DFT results

[r2SCAN] Rh (No. 225), argon in an interstitial position, most stable position, Ar coordination: 4 Rh: minimum Ar-Rh distance = 2.12 Å, distance between the Ar atom and the closest Rh site of the perfect lattice = 1.65 Å